DFT results

1. Zn4SiO6 [P3], carriers: electrons: PBEsol, with HSE06's band energies electron mobility from full matrix elements, along the best axis 94 cm²/(V s), electron mobility in the basal plane, where the crystal is tetragonal, trigonal or hexagonal 94 cm²/(V s), electron mobility along c 85 cm²/(V s), weighted electron mobility, the mobility times the density-of-states mass to the power 3/2 19 cm²/(V s), momentum relaxation time of electrons 18 fs, size of the Seebeck coefficient with 10¹⁸ electrons per cm³, by that model 320 μV/K
2. CdZn3Te4 [I-42m], carriers: electrons: PBEsol, with HSE06's band energies electron mobility from full matrix elements, along the best axis 1300 cm²/(V s), electron mobility in the basal plane, where the crystal is tetragonal, trigonal or hexagonal 1300 cm²/(V s), electron mobility along c, where the crystal is tetragonal, trigonal or hexagonal 1300 cm²/(V s), weighted electron mobility, the mobility times the density-of-states mass to the power 3/2 49 cm²/(V s), momentum relaxation time of electrons 89 fs, size of the Seebeck coefficient with 10¹⁸ electrons per cm³, by that model 200 μV/K
3. c-trihafnium tetranitride, carriers: electrons: PBEsol, with HSE06's band energies electron mobility from full matrix elements, along the best axis 400 cm²/(V s), weighted electron mobility, the mobility times the density-of-states mass to the power 3/2 210 cm²/(V s), momentum relaxation time of electrons 96 fs, size of the Seebeck coefficient with 10¹⁸ electrons per cm³, by that model 380 μV/K, acoustic phonons' share of the electrons' resistance, to the nearest 5% 10 %, electrons' density-of-states mass on HSE06's bands 0.65 mₑ
4. sodium indate (NaInO2) [R-3m], carriers: electrons: PBEsol, with HSE06's band energies electron mobility from full matrix elements, along the best axis 250 cm²/(V s), electron mobility in the basal plane, where the crystal is tetragonal, trigonal or hexagonal 250 cm²/(V s), electron mobility along c 180 cm²/(V s), weighted electron mobility, the mobility times the density-of-states mass to the power 3/2 38 cm²/(V s), momentum relaxation time of electrons 40 fs, size of the Seebeck coefficient with 10¹⁸ electrons per cm³, by that model 290 μV/K
5. NaHoS2 [R-3m], carriers: electrons: PBEsol, with HSE06's band energies electron mobility from full matrix elements, along the best axis 61 cm²/(V s), electron mobility in the basal plane, where the crystal is tetragonal, trigonal or hexagonal 61 cm²/(V s), electron mobility along c 45 cm²/(V s), weighted electron mobility, the mobility times the density-of-states mass to the power 3/2 81 cm²/(V s), momentum relaxation time of electrons 16 fs, size of the Seebeck coefficient with 10¹⁸ electrons per cm³, by that model 490 μV/K
6. chalcopyrite CuBS2, carriers: both: PBEsol, with HSE06's band energies electron mobility from full matrix elements, along the best axis 1100 cm²/(V s), electron mobility in the basal plane, where the crystal is tetragonal, trigonal or hexagonal 1100 cm²/(V s), electron mobility along c, where the crystal is tetragonal, trigonal or hexagonal 560 cm²/(V s), weighted electron mobility, the mobility times the density-of-states mass to the power 3/2 250 cm²/(V s), momentum relaxation time of electrons 210 fs, size of the Seebeck coefficient with 10¹⁸ electrons per cm³, by that model 340 μV/K
7. tungsten sulfide selenide (WSeS) [P-6m2], carriers: electrons: PBEsol, with HSE06's band energies electron mobility from full matrix elements, along the best axis 450 cm²/(V s), electron mobility in the basal plane, where the crystal is tetragonal, trigonal or hexagonal 450 cm²/(V s), electron mobility along c, where the crystal is tetragonal, trigonal or hexagonal 8 cm²/(V s), weighted electron mobility 530 cm²/(V s), momentum relaxation time of electrons 82 fs, size of the Seebeck coefficient with 10¹⁸ electrons per cm³, by that model 470 μV/K
8. YAg3Se3 [R-3], carriers: electrons: PBEsol, with HSE06's band energies electron mobility from full matrix elements, along the best axis 450 cm²/(V s), electron mobility in the basal plane, where the crystal is tetragonal, trigonal or hexagonal 340 cm²/(V s), electron mobility along c, where the crystal is tetragonal, trigonal or hexagonal 450 cm²/(V s), weighted electron mobility, the mobility times the density-of-states mass to the power 3/2 28 cm²/(V s), momentum relaxation time of electrons 39 fs, size of the Seebeck coefficient with 10¹⁸ electrons per cm³, by that model 250 μV/K
9. HgBeTe2 [I-42d], carriers: electrons: PBEsol, with HSE06's band energies electron mobility from full matrix elements, along the best axis 310 cm²/(V s), electron mobility in the basal plane, where the crystal is tetragonal, trigonal or hexagonal 310 cm²/(V s), weighted electron mobility, the mobility times the density-of-states mass to the power 3/2 43 cm²/(V s), momentum relaxation time of electrons 40 fs, size of the Seebeck coefficient with 10¹⁸ electrons per cm³, by that model 350 μV/K, electrons' density-of-states mass on HSE06's bands 0.30 mₑ
10. GeSi4S6 [F-43m], carriers: both: PBEsol, with HSE06's band energies electron mobility from full matrix elements, along the best axis 340 cm²/(V s), weighted electron mobility, the mobility times the density-of-states mass to the power 3/2 51 cm²/(V s), momentum relaxation time of electrons 61 fs, size of the Seebeck coefficient with 10¹⁸ electrons per cm³, by that model 290 μV/K, acoustic phonons' share of the electrons' resistance, to the nearest 5% 0.00 %, electrons' density-of-states mass on HSE06's bands 0.28 mₑ
11. delafossite AgScO2, carriers: electrons: PBEsol, with HSE06's band energies electron mobility from full matrix elements, along the best axis 170 cm²/(V s), electron mobility in the basal plane, where the crystal is tetragonal, trigonal or hexagonal 56 cm²/(V s), electron mobility along c 170 cm²/(V s), weighted electron mobility, the mobility times the density-of-states mass to the power 3/2 64 cm²/(V s), momentum relaxation time of electrons 33 fs, size of the Seebeck coefficient with 10¹⁸ electrons per cm³, by that model 410 μV/K
12. NaB3C [Pnma], carriers: electrons: PBEsol, with HSE06's band energies (remark: not converged) electron mobility from full matrix elements, along the best axis 150 cm²/(V s)
13. wurtzite AlP [P63mc], carriers: electrons: PBEsol, with HSE06's band energies electron mobility from full matrix elements, along the best axis 400 cm²/(V s), electron mobility in the basal plane, where the crystal is tetragonal, trigonal or hexagonal 400 cm²/(V s), electron mobility along c, where the crystal is tetragonal, trigonal or hexagonal 130 cm²/(V s), weighted electron mobility, the mobility times the density-of-states mass to the power 3/2 330 cm²/(V s), momentum relaxation time of electrons 57 fs, size of the Seebeck coefficient with 10¹⁸ electrons per cm³, by that model 440 μV/K
14. ordered Cd0.25Zn0.75Se [P63mc], carriers: electrons: PBEsol, with HSE06's band energies electron mobility from full matrix elements, along the best axis 840 cm²/(V s), electron mobility in the basal plane, where the crystal is tetragonal, trigonal or hexagonal 800 cm²/(V s), electron mobility along c, where the crystal is tetragonal, trigonal or hexagonal 840 cm²/(V s), weighted electron mobility, the mobility times the density-of-states mass to the power 3/2 39 cm²/(V s), momentum relaxation time of electrons 65 fs, size of the Seebeck coefficient with 10¹⁸ electrons per cm³, by that model 210 μV/K
15. Ba2AuBi [Fm-3m], carriers: electrons: PBEsol, with HSE06's band energies electron mobility from full matrix elements, along the best axis 580 cm²/(V s), weighted electron mobility, the mobility times the density-of-states mass to the power 3/2 440 cm²/(V s), momentum relaxation time of electrons 50 fs, size of the Seebeck coefficient with 10¹⁸ electrons per cm³, by that model 460 μV/K, acoustic phonons' share of the electrons' resistance, to the nearest 5% 5 %, electrons' density-of-states mass on HSE06's bands 0.83 mₑ
16. LiAsO3 [R3c], carriers: electrons: PBEsol, with HSE06's band energies electron mobility from full matrix elements, along the best axis 120 cm²/(V s), electron mobility in the basal plane, where the crystal is tetragonal, trigonal or hexagonal 84 cm²/(V s), electron mobility along c 120 cm²/(V s), weighted electron mobility, the mobility times the density-of-states mass to the power 3/2 47 cm²/(V s), momentum relaxation time of electrons 34 fs, size of the Seebeck coefficient with 10¹⁸ electrons per cm³, by that model 380 μV/K